Calculated properties

Calculations on the (6 5 -1) surface of molybdenum (Mo) (Im$\bar{3}$m) (unreconstructed, vicinal to (110)) with LDA on rescaled PBEsol geometries (remark: not checked against measurements) yield a work function of 4.70 eV.
Calculations on [Co(H$_{2}$PO$_{4}$)(H$_{2}$O)$_{5}$]²⁺ in aqueous solution (octahedral, singlet, ligand bound by 1 phosphoryl O, protonated at phosphoryl O ×2; ligand, in any protonation state: phosphate) with ωB97M-V/SMD//B3LYP-D4 with no outer waters yield a HOMO energy of -11.403 eV, a LUMO energy (may be a diffuse state) of -1.249 eV, a continuum solvation energy of -971.3 kJ/mol and a dipole moment (about the center of mass) of 15.45 D.
Calculations on gaseous BrF2⁻ (singlet, anion of: bromine difluoride) with ωB97X-D3(BJ) yield a Hirshfeld charge on the Br atom of -0.13 e and a Hirshfeld charge on each F atom of -0.44 e.
With r2SCAN, we obtain for Cu solute at the Σ13 (31$\bar{4}$0)/[0001] symmetrical tilt grain boundary of hcp Ru (one solute atom per 0.83 nm²) (remark: not checked against measurements; the host has moments that may be an artifact) a free-surface segregation energy from a substitutional site in bulk Ru (negative if bound) (solute at its most stable site on either fracture surface) of -1.53 eV.
With ωB97M-V//ωB97X-D3(BJ), we obtain for the gas-phase dissociative ionization e⁻ + Sn(hmds)2 → Sn(hmds)⁺ + hmds + 2 e⁻ (hmds: bis(trimethylsilyl)amido) (remark: not checked against measurements) a thermochemical threshold energy at 0 K of 9.12 eV.
Calculations on an O vacancy near the interface of amorphous SiO2 on monolayer MoS2 (2.7 Å into the amorphous SiO2 from interface 1, at a site bonded to 2 Si, Fermi level at the VBM of monolayer MoS2, against O2 molecules) with HSE06+D3(BJ) (remark: one site in one model; not converged with the cell's size; not checked against measurements) yield a formation energy (charge +2) of 5.51 eV.
With HSE06 on r2SCAN geometries, we obtain for an O atom (bonded to 2 Ga and 1 Zn; 2.24 Å from the defect) at interstitial H (charge +1; as a hydroxyl; nearest metals Ga at 2.4 Å, Ga at 2.4 Å, Zn at 2.4 Å, Ga at 2.7 Å and Zn at 2.8 Å) in amorphous In-Ga-Zn oxide (In:Ga:Zn = 1:2:1) (remark: such values missed their lab check; a learned potential made the glass) a quadrupole coupling C_Q of ¹⁷O of 5.10 MHz.
Calculations on As on N's site in α-Si3N4 (P31c) (on the 6c site with 3 Si neighbours at a mean 1.73 Å) with DD-RSH-CAM (remark: this charge state isn't settled) yield a distance from the As atom to its nearest neighbour, N (charge +4) of 2.14 Å, a displacement of the As atom from the lattice site (charge +4) of 1.93 Å, a distance from the As atom to its nearest neighbour, N (charge +2) of 2.08 Å, a displacement of the As atom from the lattice site (charge +2) of 1.04 Å, a distance from the As atom to its nearest neighbour, Si (charge +1) of 2.17 Å and a displacement of the As atom from the lattice site (charge +1) of 0.60 Å.
With RPBE on rescaled rev-vdW-DF2 geometries, we obtain for substitutional Ni at the Co site 0.7 Å below the Si-terminated CoSi$_{2}$(111) surface (remark: the same calculation in rev-vdW-DF2 missed its lab check on pure metals; the thin clean slab is slightly more stable with its upper planes slid) a substitution energy (Ni taken from ferromagnetic solid Ni, Co returned to ferromagnetic solid Co) of -0.12 eV and a segregation energy (from the like site 3.8 Å deep, negative if this site is favored) of -0.13 eV.
With r2SCAN+rVV10, we obtain for the polar Pca2₁ phase of Hf$_{0.5}$Zr$_{0.5}$O$_{2}$ with 3.12 cat.% Be and compensating vacancies on 1.56% of O sites (stress-free, one quasi-random Zr16Hf15BeO63 cell, uniform polarization reversal through the tetragonal structure) (remark: this method missed its lab check; real films switch at far lower fields) an intrinsic coercive field from the path's steepest slope (forward) of 13.0 MV/cm and an intrinsic coercive field from the path's steepest slope (backward) of 10.3 MV/cm.
With scalar-relativistic r2SCAN, we obtain for a neutral H atom interacting with a neutral Ru atom in vacuum (lowest electronic state found, relative to the separate atoms) (remark: not checked against measurements) an interaction energy (0.05 Å apart) of 8339.6 eV, an interaction energy (0.07 Å apart) of 5216.1 eV, an interaction energy (0.1 Å apart) of 3046.9 eV, an interaction energy (0.125 Å apart) of 2109.7 eV, an interaction energy (0.15 Å apart) of 1530.2 eV and an interaction energy (0.2 Å apart) of 895.1 eV.
With r2SCAN+rVV10, we obtain for anatase-phase TiO$_{2}$ with 2 Ti replaced by In and 2 O replaced by Cl in a cell of 8 formula units (lowest arrangement found, stress-free, space group Cm) (remark: not checked against measurements; the anatase cell is probably only metastable) a shortest lattice constant of 3.719 Å, a middle lattice constant of 4.792 Å, a longest lattice constant of 9.369 Å, a volume per formula unit of 41.71 Å³ and a largest displacement from an ideal site of 0.62 Å.
With RPBE//r2SCAN+rVV10, we obtain for the reaction Ru(cymene)(chd) → Ru(chd)* + cymene* (Ru(cymene)(chd) = (1,3-cyclohexadiene)(p-cymene)ruthenium) on bare C54-TiSi2(001) (1.57 nm² cell) (remark: r2SCAN+rVV10 missed its lab check on barriers; a higher saddle may lie on the way; a lower path may exist; its electronic state is in doubt; other bonds change too; the adsorbed molecule has a nearly broken bond; the saddle covers only part of the step; the saddle may be that of another motion; the slab has a lower form) an activation barrier (from the adsorbed state) of 0.63 eV.
With PW6B95-D3(BJ)//ωB97X-D3(BJ), we obtain for the gas-phase reaction MoH2Cp2 + cyclo[OSiH2OSiH2OSiH2] → MoH(OSiH2OSiH2OSiH3)Cp2 (second reactant: a molecular model of a siloxane ring of three Si; surface modeled: silica) (remark: not checked against measurements) a reaction enthalpy at 298 K of 71.2 kJ/mol.
Calculations on CHCl⁻ formation by electron attachment to gas-phase CH$_{2}$Cl with loss of a neutral hydrogen atom with PBE0-D3(BJ)//ωB97X-D3(BJ) (remark: not checked against measurements) yield a thermochemical threshold energy at 0 K of 3.15 eV.
Calculations on the gas-phase reaction WO2(OH)2 → WO2(OH) + OH with ωB97M(2)//PBE0-D3(BJ) (remark: not checked against measurements) yield a bond dissociation enthalpy at 298 K of 493.0 kJ/mol.